Relaxed structures from a DFT study of C on Si's site near the interface of nitrided SiO2 on the polar faces of 4H-SiC

They can include metastable forms and reference structures, such as a clean host or a free molecule. Learned potentials proposed many of the starting structures, and made any amorphous part.

A periodic cell (C167H6N26O124Si243, charge +1, net moment 1 μB), relaxed in HSE06:
566
Lattice="10.6704 11.089 0 -11.524 11.089 0 -0.4669 -0.38 26.8402" pbc="T T T"
C -3.535 11.788 0.566
C 7.565 11.788 0.561
C 3.291 7.292 0.71
C 0.207 7.944 0.698
C 1.606 13.149 0.73
C -9.488 13.15 0.729
C 2.863 18.38 0.705
C -0.221 19.033 0.694
C -0.964 2.938 0.821
C -4.758 6.517 0.766
C -1.393 14.028 0.821
C -5.186 17.605 0.769
C 1.217 5.059 0.887
N -2.722 8.786 0.914
N 8.376 8.786 0.913
N -5.689 9.566 0.896
N 5.408 9.565 0.896
N -0.551 10.969 0.922
N 10.547 10.969 0.921
C 0.789 16.148 0.884
N -1.847 5.823 1.033
N -8.643 10.249 0.966
N 2.452 10.248 0.966
N -6.514 12.465 0.953
N 4.582 12.464 0.95
N -4.427 14.696 0.999
N 6.672 14.696 0.995
N -7.327 15.372 1.001
N 3.77 15.372 0.998
N -2.276 16.912 1.034
Si -6.069 7.854 1.305
Si 5.029 7.854 1.308
Si -1.049 9.287 1.316
Si -3.992 10.007 1.279
Si 7.106 10.006 1.277
Si -1.793 12.223 1.329
Si 9.306 12.221 1.327
Si 1.567 19.638 1.348
Si -1.476 20.375 1.315
Si 0.769 3.331 1.443
Si 2.948 5.517 1.445
Si -3.049 7.076 1.423
Si 1.994 8.549 1.351
Si -6.955 10.758 1.388
Si 4.141 10.757 1.386
Si -9.943 11.413 1.377
Si 1.152 11.413 1.378
Si -4.84 12.991 1.374
Si 6.258 12.99 1.369
Si -7.761 13.677 1.386
Si 3.336 13.677 1.383
Si 0.34 14.421 1.442
Si 2.521 16.606 1.442
Si -3.477 18.165 1.424
Si -2.319 4.135 1.452
Si -0.159 6.249 1.487
Si -2.747 15.225 1.454
Si -5.68 15.866 1.458
Si 5.418 15.866 1.454
Si -0.587 17.338 1.484
C -6.102 7.774 3.217
C 4.994 7.773 3.219
C 1.993 8.496 3.246
C -0.97 9.238 3.227
C -3.966 10.029 3.205
C 7.13 10.029 3.203
C -1.839 12.222 3.231
C 9.258 12.221 3.23
C 1.566 19.586 3.244
C -1.397 20.327 3.225
C 0.749 3.332 3.309
C -2.264 4.087 3.317
C 2.884 5.564 3.313
C -0.119 6.287 3.337
C -3.118 7.057 3.296
C -6.953 10.733 3.272
C 4.142 10.732 3.27
C -9.943 11.468 3.266
C 1.153 11.468 3.266
C -4.811 12.944 3.263
C 6.286 12.944 3.258
C -7.809 13.68 3.28
C 3.288 13.68 3.276
C 0.321 14.423 3.308
C -2.692 15.176 3.319
C -5.667 15.917 3.323
C 5.431 15.918 3.318
C 2.457 16.654 3.309
C -0.546 17.377 3.334
C -3.546 18.146 3.297
Si 0.301 1.603 3.896
Si 2.456 3.829 3.926
Si -0.548 4.559 3.933
Si -3.539 5.329 3.934
Si 4.584 6.063 3.92
Si 1.592 6.786 3.92
Si -1.407 7.538 3.917
Si -4.397 8.299 3.874
Si 6.698 8.298 3.875
Si -7.387 9.005 3.877
Si 3.71 9.005 3.877
Si 0.723 9.739 3.884
Si -2.258 10.486 3.858
Si 8.838 10.485 3.857
Si -5.245 11.228 3.895
Si 5.85 11.229 3.891
Si -8.235 11.958 3.906
Si 2.861 11.959 3.903
Si -0.126 12.694 3.896
Si -3.115 13.441 3.904
Si 7.982 13.44 3.901
Si -6.095 14.178 3.913
Si 5.002 14.179 3.907
Si 2.028 14.919 3.922
Si -0.976 15.651 3.933
Si -3.966 16.418 3.936
Si 4.158 17.153 3.916
Si 1.164 17.877 3.918
Si -1.835 18.628 3.917
Si 0.296 20.827 3.884
C 0.301 1.605 5.787
C 2.449 3.834 5.81
C -0.547 4.566 5.811
C -3.538 5.326 5.814
C 4.58 6.063 5.807
C 1.588 6.79 5.809
C -1.408 7.537 5.803
C -4.4 8.284 5.782
C 6.692 8.282 5.783
C -7.386 9.004 5.784
C 3.71 9.003 5.784
C 0.728 9.737 5.782
C -2.259 10.48 5.765
C 8.835 10.478 5.763
C -5.245 11.225 5.796
C 5.848 11.226 5.792
C -8.232 11.961 5.8
C 2.864 11.963 5.796
C -0.126 12.697 5.787
C -3.11 13.44 5.796
C 7.985 13.438 5.793
C -6.089 14.181 5.801
C 5.008 14.183 5.795
C 2.022 14.925 5.804
C -0.976 15.66 5.81
C -3.967 16.414 5.815
C 4.155 17.154 5.802
C 1.161 17.881 5.807
C -1.838 18.627 5.802
C 0.3 20.824 5.781
Si 0.737 3.331 6.411
Si -2.264 4.081 6.407
Si 2.877 5.563 6.422
Si -0.127 6.301 6.41
Si -3.116 7.052 6.424
Si -6.101 7.785 6.422
Si 4.992 7.783 6.425
Si 2.008 8.513 6.423
Si -0.978 9.258 6.412
Si -3.964 9.997 6.414
Si 7.128 9.998 6.41
Si -6.953 10.727 6.419
Si 4.14 10.729 6.415
Si -9.941 11.456 6.402
Si 1.155 11.46 6.4
Si -1.832 12.199 6.398
Si 9.263 12.196 6.396
Si -4.814 12.948 6.423
Si 6.28 12.947 6.418
Si -7.794 13.687 6.416
Si 3.304 13.691 6.409
Si 0.309 14.428 6.407
Si -2.69 15.174 6.411
Si -5.671 15.912 6.427
Si 5.427 15.913 6.422
Si 2.451 16.654 6.415
Si -0.556 17.395 6.412
Si -3.546 18.139 6.424
Si 1.582 19.602 6.425
Si -1.407 20.347 6.414
C -1.408 1.1 8.275
C 0.737 3.331 8.294
C -2.27 4.085 8.28
C -5.247 4.823 8.311
C 2.878 5.563 8.305
C -0.133 6.303 8.287
C -3.111 7.048 8.322
C -6.101 7.781 8.315
C 4.985 7.777 8.322
C -9.09 8.513 8.324
C 2.003 8.512 8.324
C -0.972 9.259 8.308
C -3.96 9.993 8.314
C 7.123 9.993 8.306
C -6.951 10.725 8.318
C 4.136 10.726 8.315
C -9.937 11.45 8.282
C 1.158 11.458 8.283
C -1.83 12.193 8.279
C 6.278 12.949 8.309
C -4.813 12.951 8.314
C -7.787 13.691 8.295
C 3.311 13.697 8.285
C 0.308 14.434 8.288
C -2.696 15.18 8.285
C -5.676 15.91 8.317
C 2.454 16.656 8.294
C -0.562 17.403 8.288
C -3.546 18.135 8.318
C -1.406 20.35 8.309
Si -1.005 2.832 8.861
Si -3.968 3.59 8.931
Si 1.163 5.088 8.885
Si -1.829 5.798 8.926
Si -4.823 6.547 8.94
Si 0.292 8.015 8.937
Si -2.671 8.774 8.949
Si 5.417 9.496 8.947
Si -11.639 10.982 8.933
Si -0.541 10.982 8.931
Si -3.532 11.719 8.937
Si 7.558 11.716 8.932
Si -6.521 12.454 8.94
Si 4.567 12.456 8.935
Si -9.485 13.162 8.884
Si 1.61 13.181 8.869
Si -1.429 13.928 8.864
Si -4.391 14.683 8.937
Si -7.378 15.414 8.948
Si 3.718 15.421 8.941
Si 0.738 16.194 8.882
Si -2.257 16.897 8.933
Si -5.255 17.636 8.946
Si -3.113 19.862 8.94
Si -7.806 7.283 8.954
Si 3.279 7.283 8.964
Si -5.667 9.495 8.951
Si -8.662 10.234 8.955
Si 2.426 10.235 8.951
Si -0.134 19.114 8.95
C -1.014 2.827 10.71
C 1.164 5.093 10.749
C -9.472 13.149 10.744
C 1.621 13.183 10.722
C -1.435 13.924 10.715
C 0.74 16.214 10.742
C -3.964 3.592 10.826
C -1.826 5.788 10.829
C -4.817 6.546 10.835
C 0.277 7.992 10.845
C 8.41 8.781 10.834
C 5.403 9.484 10.849
C -11.629 10.991 10.839
C -0.529 10.986 10.843
C -3.524 11.723 10.837
C 7.557 11.719 10.83
C -6.523 12.455 10.836
C 4.556 12.454 10.832
C -4.383 14.688 10.833
C 3.721 15.426 10.849
C -2.255 16.894 10.836
C -5.26 17.637 10.844
C -7.81 7.277 10.861
C 3.255 7.279 10.89
C -2.649 8.779 10.861
C -5.66 9.485 10.855
C -8.662 10.229 10.867
C 2.409 10.229 10.871
C -7.377 15.417 10.857
C -0.146 19.114 10.858
Si 0.732 3.318 11.134
Si 0.307 14.441 11.129
Si -1.39 1.136 11.431
Si -2.236 4.05 11.426
Si -3.103 7.04 11.42
Si -1.805 12.232 11.434
Si -4.816 12.963 11.439
Si 6.266 12.958 11.434
Si -2.656 15.156 11.436
Si -3.542 18.14 11.434
Si -5.233 4.823 11.468
Si 2.839 5.532 11.481
Si -0.125 6.25 11.472
Si -6.104 7.755 11.491
Si 4.97 7.754 11.49
Si -9.109 8.498 11.483
Si 1.941 8.505 11.488
Si -0.926 9.267 11.482
Si -3.95 10 11.463
Si 7.111 9.998 11.451
Si -6.942 10.724 11.461
Si 4.128 10.727 11.455
Si -9.927 11.478 11.498
Si 1.165 11.516 11.469
Si -7.815 13.685 11.457
Si 3.276 13.702 11.451
Si -5.659 15.911 11.477
Si 2.42 16.641 11.483
Si -0.549 17.377 11.485
Si -1.408 20.372 11.473
C 0.733 3.302 12.859
C 0.304 14.48 12.853
C -1.375 1.161 13.33
C -2.204 4.03 13.345
C -3.099 7.045 13.282
C 7.09 10.007 13.339
C -1.77 12.254 13.34
C -4.826 12.971 13.309
C 6.243 12.965 13.305
C -3.548 18.154 13.3
C -5.193 4.835 13.383
C 2.822 5.481 13.418
C -0.143 6.197 13.443
C -6.115 7.726 13.413
C 4.908 7.726 13.409
C -9.125 8.49 13.368
C 1.792 8.504 13.431
C -3.909 9.997 13.355
C -6.929 10.705 13.351
C 4.106 10.708 13.352
C 1.216 11.765 13.356
C -7.829 13.694 13.368
C 3.268 13.732 13.362
C -2.619 15.141 13.355
C -5.622 15.92 13.393
C 2.4 16.61 13.422
C -0.564 17.366 13.439
C -1.419 20.407 13.382
C -0.782 9.253 13.454
C -9.92 11.496 13.487
Si 0.359 1.813 13.883
Si -2.701 2.34 13.915
Si 2.206 3.705 13.877
Si -0.387 4.332 13.885
Si -3.442 5.31 13.907
Si -1.432 7.501 13.942
Si -7.407 8.983 13.928
Si 3.622 8.998 13.929
Si 8.789 10.549 13.942
Si -5.23 11.244 13.946
Si 5.811 11.245 13.946
Si -0.08 12.997 13.882
Si -3.107 13.444 13.924
Si 1.784 14.854 13.873
Si -0.806 15.512 13.892
Si -3.863 16.423 13.922
Si -4.384 8.26 13.967
Si 6.665 8.268 13.965
Si -2.202 10.548 13.988
Si -8.171 11.967 14.001
Si 2.917 12.007 13.998
Si -6.096 14.212 13.989
Si 4.998 14.224 13.987
Si -1.862 18.685 13.955
Si -6.543 5.969 14.051
Si 4.544 5.951 14.053
Si 1.541 6.633 14.091
C 0.583 9.125 14.128
Si -10.38 9.74 14.063
Si 1.137 17.835 14.081
C 0.729 3.276 15.174
C 0.305 14.43 15.17
H -4.372 8.24 15.447
H 6.67 8.256 15.445
O -3.171 5.422 15.525
O -7.612 8.941 15.548
N 0.66 9.194 15.485
O -3.564 16.549 15.532
O -2.722 2.188 15.553
N -1.665 7.737 15.639
O 3.482 8.91 15.551
O -2.505 10.737 15.607
O 8.527 10.739 15.573
O -7.861 12.051 15.621
O 3.196 12.066 15.622
O -3.111 13.273 15.562
O 4.536 5.663 15.692
N -5.197 11.497 15.686
N 5.852 11.505 15.686
N -6.137 14.19 15.749
N 4.939 14.198 15.749
O 4.129 16.768 15.689
N -2.029 18.878 15.667
N 0.307 20.519 15.806
N 1.638 6.717 15.866
N 1.206 17.892 15.859
Si 2.131 8.354 16.219
Si -3.583 11.846 16.196
Si 7.477 11.846 16.185
H 0.713 3.244 16.262
Si -8.97 8.445 16.286
Si -6.45 12.55 16.288
Si 4.613 12.565 16.292
H 0.288 14.396 16.257
Si -2.152 6.28 16.428
Si -2.532 17.418 16.427
Si -0.693 8.742 16.618
O -0.769 5.421 16.685
Si -6.505 15.577 16.734
Si 4.583 15.59 16.732
O -1.16 16.544 16.684
Si -1.047 19.872 16.692
Si 0.573 6.225 17.174
Si 0.183 17.355 17.175
O -0.004 7.682 17.63
O -4.973 5.174 17.71
O -2.886 6.762 17.749
O 2.397 8.609 17.748
O -1.13 9.803 17.73
O -5.399 16.271 17.703
O -0.403 18.779 17.714
O -8.523 8.451 17.815
O -3.607 11.962 17.772
O 7.469 11.973 17.76
O -7.59 15.01 17.839
O 3.496 15.034 17.84
O -3.293 17.854 17.752
O -1.741 20.798 17.819
O -6.609 12.601 17.9
O 4.44 12.612 17.904
Si -4.233 6.343 18.536
Si -4.637 17.433 18.526
O 1.126 5.677 18.606
O 0.725 16.752 18.602
O -5.142 7.669 18.7
O 5.975 7.673 18.693
O 0.29 0.664 18.824
Si -7.514 13.664 18.755
Si 3.561 13.695 18.764
O -0.189 11.839 18.895
O -8.997 13.073 18.967
O 2.066 13.133 18.99
Si -1.054 10.499 19.2
Si 10.018 10.486 19.212
Si 2.404 8.926 19.322
O -5.11 10.334 19.295
O 6.027 10.341 19.294
Si -3.904 11.42 19.257
Si 7.191 11.475 19.261
Si -8.644 8.856 19.358
O -9.023 10.425 19.398
O 2.039 10.493 19.422
Si -9.801 11.834 19.578
Si 1.265 11.907 19.62
Si -5.582 8.833 19.74
Si 5.513 8.848 19.707
O -2.556 10.664 19.677
O 3.91 8.781 19.85
O 8.574 10.849 19.761
O -3.66 5.807 19.937
O -4.08 16.887 19.931
Si 0.663 6.4 20.031
O 1.391 7.871 20.032
O -7.167 8.751 19.988
Si 0.249 17.463 20.025
O -0.969 6.218 20.116
O 6.978 12.815 20.13
O -1.385 17.287 20.118
O 0.985 18.928 20.078
O -4.041 12.745 20.157
O -6.883 13.863 20.219
O 4.198 13.879 20.226
O -0.36 9.863 20.555
O -0.807 20.923 20.558
Si -2.714 16.576 20.745
O -2.173 3.878 20.846
Si -2.298 5.505 20.756
O -2.586 14.948 20.826
O -4.883 8.475 21.141
O 6.119 8.484 21.147
O -10.119 11.973 21.172
O 0.971 12.014 21.218
Si -3.184 2.698 21.331
Si -3.578 13.766 21.335
O 1.191 5.713 21.395
O 0.761 16.758 21.395
Si -6.379 13.69 21.742
Si 4.704 13.7 21.748
Si -10.896 10.693 21.831
Si 0.214 10.707 21.847
O -4.953 14.448 21.869
O 6.122 14.473 21.889
O -3.477 10.429 22.148
O 7.605 10.401 22.14
O -2.522 6.1 22.227
O -6.073 12.156 22.175
O 5.022 12.165 22.178
O -2.952 17.153 22.225
O -2.464 1.822 22.487
Si -4.472 9.214 22.498
Si 6.592 9.204 22.496
O -2.851 12.925 22.515
O -0.583 0.052 22.774
O -9.841 9.933 22.798
O 1.277 9.936 22.794
O -0.999 11.122 22.799
O -7.507 14.212 22.755
O 3.567 14.207 22.758
Si 1.299 5.788 23.005
Si -2.552 11.414 23.02
Si 8.529 11.406 22.993
Si 0.865 16.868 23
O -5.747 9.816 23.275
O 5.345 9.827 23.301
O 7.34 8.126 23.384
O -3.728 8.156 23.417
O 1.856 4.369 23.496
Si -3.358 6.602 23.494
O 2.341 6.926 23.467
O 1.416 15.456 23.524
Si -3.79 17.669 23.483
O 1.911 18.005 23.459
Si -6.23 11.324 23.554
Si 4.867 11.339 23.562
O -4.695 5.714 23.686
O -5.122 16.775 23.691
O -0.086 6.105 23.759
O -0.519 17.197 23.754
O -7.791 11.298 23.876
O 3.306 11.316 23.885
Si 3.196 3.664 24.026
Si 2.763 14.755 24.036
Si -9.063 10.363 24.159
Si 2.043 10.371 24.164
O -2.918 11.092 24.577
O 8.168 11.092 24.556
O -6.516 7.322 24.686
O 4.59 7.318 24.686
O 4.191 4.688 24.781
Si -5.805 5.872 24.837
Si 5.293 5.863 24.841
O -2.449 6.538 24.808
Si -8.111 7.526 24.797
Si 2.997 7.532 24.803
O -5.385 11.959 24.801
O 5.711 11.98 24.806
O 3.773 15.777 24.776
O -2.881 17.634 24.798
O -8.546 9.056 24.927
O 2.568 9.064 24.929
Si -0.968 6.047 25.115
O -10.006 11.234 25.131
O 1.088 11.235 25.128
O -8.877 13.637 25.06
O 2.22 13.638 25.075
Si -1.401 17.139 25.108
O -0.042 2.172 25.232
O -0.474 13.262 25.233
O -2.808 2.355 25.365
O -3.244 13.444 25.37
O -1.121 4.471 25.492
Si -3.923 11.95 25.532
Si 7.178 11.952 25.524
O -1.557 15.562 25.489
Si 1.435 1.663 25.69
Si 1.004 12.752 25.692
Si -1.354 2.91 25.844
Si -1.788 14.002 25.844
O 2.548 6.726 26.145
O -0.294 7.137 26.146
O 2.117 17.808 26.142
O -0.727 18.227 26.143
O -4.992 5.88 26.225
O -5.421 16.962 26.23
H 0.79 4.685 26.638
H 0.36 15.774 26.635
